| compound | space group | functional | result |
|---|---|---|---|
| ScHf2Pd4Ge4 | Immm, no. 71 | r2SCAN meta-GGA | real part of the dielectric function at 633 nm 6.5; optical dielectric constant (imaginary part, 633 nm) 20 |
| K8ThMo6O24 | P-1 | r2SCAN + SOC | SOC-induced valence-band spin splitting 0.00 meV; valence-band spin-splitting constant 0.00 eV Å; CB spin splitting 0.00 meV; spin-splitting coefficient α for conduction electrons 0.00 eV Å |
| Ni5P2 | Ibam, no. 72 | r2SCAN meta-GGA | plasma frequency 3.41 eV; rms band velocity at the Fermi level 2.94 ×10⁵ m/s; interconnect figure of merit ρλ 13.7 ×10⁻¹⁶ Ω m²; plasma frequency along the direction where it is lowest 2.94 eV; highest plasma frequency ωp in any direction 3.96 eV; product of bulk resistivity and mean free path (ρ0λ) along the optimal axis 10.7 ×10⁻¹⁶ Ω m² |
| AgBi5Se8 | F-43m, no. 216 | r2SCAN shifted to the HSE06 gap + SOC | n(0) 3.72; ε∞ 13.9; refractive index at 589 nm 4.51; lowest photon energy with direct absorption coefficient α_dir ≥ 1 μm⁻¹ 1.29 eV; calculated absorption onset relative to the band gap 0.11 eV; lowest photon energy with direct absorption coefficient α_dir ≥ 10 μm⁻¹ 1.42 eV |
| Mg9Ge5 | R-3 | r2SCAN meta-GGA | dE_g/dP 4.3 meV/GPa; calculated volume deformation potential of the band gap aV -0.25 eV; calculated derivative of the smallest direct gap with respect to ln V -0.62 eV; bulk modulus (K) 57.2 GPa |
| RbVF4 | Cmmm, no. 65 | r2SCAN+U | number of electrons in occupied 4p states per Rb atom 6.0; barycentre of the filled part of the Rb 4p band referenced to the valence band edge Ev -10.36 eV; number of electrons in occupied 3d states per V atom 2.9; barycentre of the filled part of the V 3d band referenced to the valence band edge Ev -2.47 eV; number of electrons in occupied 2p states per F atom 5.7; barycentre of the filled part of the F 2p band referenced to the valence band edge Ev -4.78 eV |
| DyCu4Au | F-43m, no. 216 | r2SCAN meta-GGA | N(EF) with SOC 0.53 per eV per atom |
| SrZnAsBr | R-3m | r2SCAN + SOC | SOC-induced valence-band spin splitting 0.00 meV; valence-band spin-splitting constant 0.00 eV Å; CB spin splitting 0.00 meV; spin-splitting coefficient α for conduction electrons 0.00 eV Å |
| Ba2IrPdAl4 | Amm2 | r2SCAN meta-GGA | N(EF) with SOC 0.56 per eV per atom |
| Ce6BO6N3 | P21, no. 4 | HSE06 hybrid DFT | calculated minimum vertical gap between the valence and conduction bands 0.59 eV |
| Mo9Ni7P6 | P-1, no. 2 | r2SCAN meta-GGA | mean net atomic charge of Mo from Bader analysis 0.71 e; mean net atomic charge of Ni from Bader analysis -0.12 e; mean net atomic charge of P from Bader analysis -0.92 e |
| ScZrV2Sb2 | I4mm, no. 107 | r2SCAN meta-GGA | maximum spin moment within an atomic sphere 1.85 μ_B; avg. spin splitting (VBM − 1 eV to VBM) 0.239 eV; average spin splitting within 1 eV above the conduction band minimum 0.21 eV; maximum current spin polarization 36 %; energy of the lowest competing magnetic order relative to the lowest altermagnetic order 7.9 meV per magnetic atom |
| EuPdSi3 | I4mm, no. 107 | r2SCAN meta-GGA | enthalpy of formation -0.6 eV/atom |
| Nb5N6 | P63/mcm, no. 193 | r2SCAN meta-GGA | L* 75; colour parameter a* -1; CIELAB b* 3; colour coordinate C* (CIELAB) 3 |
| Ba6Sr12Ca | R-3, no. 148 | r2SCAN meta-GGA | size of the Ca NMR quadrupolar coupling CQ 0.646 MHz; maximum calcium nuclear quadrupole resonance (NQR) frequency 0.139 MHz |
| LiSr2RuO6 | P21/c | r2SCAN meta-GGA | enthalpy of formation -2.1 eV/atom |